Calculated properties

When the etch step (*Si)3SiCl + MeOH(g) → (*Si)3Si(OCH3) + HCl(g) (MeOH replacing Cl) on Si(111) with a single chlorine atom chemisorbed on each first-layer silicon atom (1.15 nm² supercell) is calculated with transition-state theory on r2SCAN+rVV10 (remark: this method missed its lab check on barriers), the log10 of the rate of crossing the barrier in s⁻¹ (from the gas at 1 Torr, per free site, 25 °C) is -25.3, the log10 of the rate of crossing the barrier in s⁻¹ (from the gas at 1 Torr, per free site, 250 °C) is -14.1, the log10 of the rate of crossing the barrier in s⁻¹ (from the gas at 1 Torr, per free site, 600 °C) is -8.1, the log10 of the rate constant of crossing the barrier in s⁻¹ (from the adsorbed state, 25 °C) is -17.8 and the log10 of the rate constant of crossing the barrier in s⁻¹ (from the adsorbed state, 250 °C) is -5.6.